Formula, System, Theory, Remark, Solution energy (taking up α-cristobalite and giving off rutile TiO2) [eV per Si]
freestanding (110)-oriented rutile TiO2 (P42/mnm) film 6 cation layers thick, "2×1 cell, bare, doped with 1 Si for Ti per 38 Å² cell, dopants in the middle layers", one-shot HSE06 on r2SCAN+rVV10 orbitals and geometries, not checked against measurements, 1.412